At the mTASK level, the KAs(001) surface [P2_12_12_1, No. 19] (17.3 Å thick film) shows an IP of 1.25 eV.

According to DFT (r2SCAN), the Y3Ru2In(101) surface [P4/mmm, No. 123] (9.8 Å thick film) has a D(E) averaged from about 0.2 eV below to about 0.2 eV above EF of 0.555 states/eV per atom.

According to hybrid DFT (HSE06), Sr4FePtO8 [Cmmm, No. 65] has a magnetic moment per atom of 0.29 Bohr magnetons per atom.

According to PET-OMAD-S (machine-learned potential), Au_{Rh}[0] in La2Rh2Au [Cmmm, No. 65] (25-atom supercell, referenced to the pure elements) has a formation energy E_f of -0.52 eV.

According to SevenNet-0 (machine-learned potential), the Ru2NiCuAl4(100) surface [I4mm, No. 107] (10.0 Å thick film) has an E_surf of 1.54 J/m^2.

Experimentally, undoped LaGaO3 (orthorhombic perovskite, Pnma) has a band gap of 4.4 eV. According to hybrid DFT (HSE06), Sn_{Ga} in rhombohedral perovskite lanthanum gallium oxide (1-in-8 replacement) has a calculated largest eigenvalue gap in the neighborhood of the Fermi level of 4.620 eV and a calculated energy of the lowest unoccupied state relative to the highest occupied state of 0.000 eV.

At the r²SCAN+rVV10 level, Ta4PtNi [P4/mcc, No. 124] shows a calculated band gap Eg of 0.00 eV.

According to hybrid DFT (HSE06), the YTaN2O(100) surface [Pnma, No. 62] (11.4 Å thick film) has an IP of 6.10 eV.

At the HISS level, the (001) surface of KInGe2O6 [C2/c] (8.2 Å film) shows an IP of 7.35 eV.

Measurements on Co2MnGa (Fm-3m) find a = 5.77 Å (L21, 298 K). According to DFT (r2SCAN), Heusler Co2MnGa [Fm-3m, No. 225] has a length of lattice vector a of 5.677 Å, a D_calc of 8.803 g/cm3, an avg. NN distance rNN of 2.458 Å and a mean bond length at the Mn site for 8-fold coordination of 2.458 Å.

According to DFT (r2SCAN), a neutral H interstitial in CoNiAs [P-62m] (27-atom cell, from the pure elements) has a formation energy E_f of 0.63 eV.

At the SevenNet-0 (machine-learned potential) level, Ce4TeSe3F4 [I4mm] shows a volume of 20.9 A^3/atom.